C3 I1 Li1 [P3] by HSE => computed E_gap 0.1 eV
SiCH6Br2 [P-1] by r2SCAN+D4 => computed E_gap 5.3 eV
Mg2BN2H [Imm2] by r²SCAN => magnetic moment per atom 0.0 μ_B/atom
SrSO4·2H2O [C2/c] by r2SCAN+rVV10 => volume per atom 11 Å³/atom
Mg4 Mn2 O8 Si1 [I4/mmm] by a study of an altermagnet's splitting in HSE06 (with r2SCAN+U's k-mesh correction) (remark: from a coarse k-mesh) => mean AM spin splitting at the HSE06 level 0.121 eV
Ra2MgWO6 [Fm-3m] by r²SCAN => formation energy from the elements -2.9 eV atom⁻¹
Be1 Ni1 Si2 W2 [Cmcm] by r²SCAN => B_0 269 GPa
Cs4 I2 O9 [P-6m2], without spin polarization by GGA-PBE => volume per atom 23 Å³/atom